## C₁₅H₁₇N₃O (No. 2)
r2SCAN+rVV10 results
energy above hull (E_hull): 164 meV atom⁻¹
cohesive energy (E_coh): 4.90 eV per atom
ρ: 1.37 g/cm3